amorphous phase of InGaZnO₄ (270 K/ps quench), O atom (bonded to 2 Ga and 2 Zn; 2.84 Å from the defect) at an O vacancy holding two H (charge 0; as two H on metals; the missing O was bonded to 3 Zn; nearest metals Zn at 1.6 Å, Zn at 2.1 Å, Zn at 2.3 Å, Zn at 3.1 Å and In at 3.7 Å) by DFT (r2SCAN) (remark: such values missed their lab check; a learned potential made the glass) → NQCC C_Q for ¹⁷O -2.81 MHz, ηQ 0.08
amorphous GaZnO_x (Ga/Zn = 1/2), O atom (bonded to 1 Ga and 3 Zn at 1.89 to 2.02 Å), defect-free, quenched sample 1 by HSE06 on r²SCAN geometries (remark: such values missed their lab check; a learned potential made the glass) → NQCC C_Q for ¹⁷O 3.02 MHz